Compound; System; Functional; Remark; ¹⁷O quadrupole coupling C_Q (eQV_zz/h) [MHz]; Asymmetry parameter η of the electric field gradient tensor
low-density non-crystalline InGaZnO₄ (mass density 5.24 g/cm³); "O atom (bonded to 1 In and 3 Zn; 2.81 Å from the defect) at an O vacancy (charge +2; the missing O was bonded to 1 In, 1 Ga and 1 Zn; nearest metals In at 1.8 Å, Zn at 2.1 Å, Ga at 2.5 Å, Zn at 2.8 Å and Zn at 3.1 Å)"; DFT-r2SCAN; "such values missed their lab check; a learned potential made the glass; includes a lasting rearrangement of the glass"; 1.78; 0.73